Computed values

[scalar-relativistic LDA] two-atom system of uncharged Mo and Pt in free space, lowest electronic state found, classical scattering, repulsive part of the potential, vs. center-of-mass energy (remark: not checked against measurements): momentum-transfer cross section (at 100 eV) = 4.90 Å², momentum-transfer cross section (at 300 eV) = 3.33 Å², momentum-transfer cross section (at 1000 eV) = 1.99 Å², momentum-transfer cross section (at 3000 eV) = 1.12 Å²
[transition-state theory on rev-vdW-DF2//r2SCAN+rVV10] clean Mo(110), reaction [C4H10O3P]* + Mo(cht)(CO)3 → [C4H10O3P]Mo(cht)(CO)2* + CO (Mo(cht)(CO)3 = tricarbonyl(cycloheptatriene)molybdenum) at a full inhibitor layer of butylphosphonic acid (bound by BuPO3H2 → PC4H10O3* + ½ H2; 5.9 per nm²), less one molecule per cell,, 1.54 nm² surface unit cell, gas-phase pressure of 10 Pa (remark: not checked against measurements; a structure isn't fully relaxed; from a constrained structure, not a true saddle; the reference layer relaxed to a lower form; with estimated vibrations): Arrhenius activation energy of the reaction from the adsorbed state (250 °C) = 4.92 eV, log10 of the rate constant of the reaction from the adsorbed state in s⁻¹ (250 °C) = -37.7, log10 of the reaction probability per collision (250 °C) = -51.9
[RPBE] nitrogen solute at the Σ11[1-10](113) symmetrical tilt grain boundary in face-centered cubic iridium, one solute per 0.86 nm² of boundary area (remark: the same calculation in r2SCAN missed its lab check): segregation energy from an interstitial site in bulk Ir (negative if bound) (most stable site) = -0.43 eV
[PBEsol] Pt2In3 intermetallic [P-3m1], structure optimized with r2SCAN: ballistic conductance per area (across the (0001) plane) = 0.318 ×10¹⁵ S/m², ballistic conductance per area (across the (10-10) plane) = 0.455 ×10¹⁵ S/m², ballistic conductance per area (across the (11-20) plane) = 0.442 ×10¹⁵ S/m², ballistic conductance per area (across the (10-11) plane) = 0.425 ×10¹⁵ S/m²
[HSE06] anatase TiO2 [I41/amd], N on O's site, charge +2, spin 1/2, about Cs symmetry, nucleus: O with 3 Ti at 1.90 to 1.98 Å, 2.69 Å from the atom with the most spin, mean of 2 alike (remark: this charge is never the stable one): isotropic ¹⁷O hyperfine coupling a = -4.71 MHz, axial ¹⁷O hyperfine coupling b (A∥ = a + 2b) = -2.83 MHz, quadrupole coupling eQVzz/h of ¹⁷O = -1.03 MHz, field-gradient asymmetry η = 0.84, net spin on the atom (in its Voronoi cell) = 0.016 electrons, net s spin on the atom (in its PAW sphere) = 0.001 electrons
[rev-vdW-DF2//r2SCAN+rVV10] O3 adsorbed at the bare (-111) face of monoclinic HfO2, not dissociated, surface concentration 0.76E14 cm-2: adsorption energy (negative if bound) = -0.85 eV
[RPBE ΔSCF on r2SCAN+rVV10 geometries] bare Ru(0001), surface Ru atom (bonded to 9 Ru, and to I of the adsorbate; level with the adsorbate-free surface's top heavy atom; one of 11 alike) beside reacted SiI4 (split into Si (on Ru) and 4 × I (on Ru)), coverage 0.99 per nm² (remark: its lab check passed, but had no case like this; other products may be lower): core-level Ru 3d5/2 binding energy (from the Fermi level, calibrated to one measured line) = 279.73 eV, core-level Ru 3d5/2 binding-energy shift (relative to the substrate's own line) = -0.27 eV
[r2SCAN] TiAl3 intermetallic [I4/mmm], Zr-for-Al substitution (ZrAl), lowest of the nonequivalent sites, elemental-reference or zero-vacancy-energy bounds for the rich limits, equilibrium with other compounds disregarded (remark: not checked against measurements): solution energy (Ti-rich, Zr from bulk Zr) = -0.07 eV, solution energy (Al-rich, Zr from bulk Zr) = 0.51 eV
[rev-vdW-DF2//r2SCAN+rVV10] α-cristobalite SiO2(101) with 4.9 single silanols per nm², after adsorbing 2.5 HCl per nm², reaction HCl(g) → HCl(surface, split or whole), 1.63 nm² cell (remark: not checked against measurements): mean reaction energy (from zero up to this coverage) = -0.49 eV, mean reaction energy (from 1.2 per nm² up to this coverage) = -0.48 eV
[HISS] N_O defect in amorphous InGaZnO4, O site with bonds of 1.86 Å to Ga, 2.17 Å to In, and 2.18 and 2.19 Å to Zn before substitution (remark: a learned potential made the glass; not checked against measurements, and a related check on crystals missed; a single hole may be bound too weakly; one site in one model): transition level below conduction band (+1/0) = 0.93 eV, transition level below conduction band (0/-1) = 0.92 eV, transition level above valence band (+1/0) = 2.56 eV, transition level above valence band (0/-1) = 2.57 eV
[r2SCAN+rVV10] borophosphosilicate glass (Si28B6P4O75, B:P:Si = 3:2:14), reaction B-O + HF → B-F + H-O of one molecule with one B-O bond, one site chosen for a low-lying TS, bond length 1.37 Å, attacked B neighbors: 3 O, leaving O neighbors: 1 B + 1 Si, B–O–Si angle: 127° (remark: this method missed its lab check on reaction energies; the glass is a bond-switching model): reaction energy (from the free gas and the empty glass, negative if favourable) = -0.61 eV
[ωB97X-D3(BJ)] gaseous AlMe2(OH2)⁺, singlet, cation of: aquadimethylaluminium: zero-point energy = 2.652 eV